## the reaction Co(CO)3(NO)(g) + 2 SiH3CH3(g) → CoSi2(s) + 3 CO(g) + 2 H2(g) + NO(g) + 2 CH4(g)
RPBE//rev-vdW-DF2 results
remark: this method missed its lab check, putting depositions too far uphill
electronic reaction energy: 1.62 eV
reaction free energy with each gas at 1 bar (200 °C): -1.40 eV
reaction free energy with each gas at 1 bar (300 °C): -1.99 eV
reaction free energy with each gas at 1 bar (400 °C): -2.58 eV

## amorphous InGaZnO_x (In/Ga/Zn molar ratio 1/3/2), O atom (bonded to 1 Ga and 2 Zn; to 1 In, 1 Ga and 2 Zn without the defect; 1.90 Å from the defect) at an O vacancy holding one H (charge -1; as H on metal; the missing O was bonded to 2 Ga and 1 Zn; nearest metals Zn at 1.2 Å, Ga at 1.8 Å, Ga at 2.2 Å, Zn at 3.1 Å and Zn at 3.6 Å)
r2SCAN results
remark: not checked against measurements; a learned potential made the glass; metals trap two of the electrons, and in HSE06 such forms are almost never as stable as charge +1; includes a lasting rearrangement of the glass; without the cell's charged background, about 0.2 eV higher per unit of positive charge; with the core hole its sign may differ
initial-state O 1s binding-energy shift (relative to its element's mean in the defect-free film): -0.23 eV
initial-state O 1s binding-energy shift (relative to the same atom without the defect): 0.01 eV

## β-NiAs2, at the r2SCAN equilibrium geometry, lattice constants ordered c < a < b
r2SCAN results
mean Fermi velocity: 5.65 ×10⁵ m/s

## gas-phase DEA pathway of CoCl(NH2) with CoCl⁻ as the ionic fragment and NH2 as the neutral fragment
CCSD(T)//ωB97X-D3(BJ) results
remark: not checked against measurements
thermochemical threshold energy at 0 K: 2.03 eV

## In-Zn-O in the amorphous phase (In:Zn at. ratio 5:1), O atom (bonded to 3 In at 2.06 to 2.18 Å) (the higher in coupling of 2 such), quenched structure 2, no defects
LAK on r2SCAN geometries results
remark: such values missed their lab check; a learned potential made the glass
quadrupole coupling C_Q of ¹⁷O: 4.61 MHz

## gas-phase reaction PH2Br → PH2 + Br
a collision-limit estimate on ωB97M-V//PBE0-D3(BJ) results
remark: not checked against measurements
log10 of an upper bound on the high-pressure rate constant in s⁻¹ (200 °C): -13.1
log10 of an upper bound on the high-pressure rate constant in s⁻¹ (300 °C): -8.0
log10 of an upper bound on the high-pressure rate constant in s⁻¹ (400 °C): -4.5

## electron-impact dissociative attachment of CF3OCHF2 gas forming CHF2OCF2 and F⁻, parent molecule: difluoromethyl trifluoromethyl ether
r2SCAN-D4//ωB97X-D3(BJ) results
remark: not checked against measurements
thermochemical threshold energy at 0 K: 2.00 eV

## diamond-cubic Ge, substitutional technetium, experimental lattice constants, q = -1
r2SCAN results
Bader charge of Ge (mean over 4 atoms 2.4 Å from the defect's centre): 0.01 e
Bader charge of Ge (mean over 12 atoms 4.0 Å from the defect's centre): -0.01 e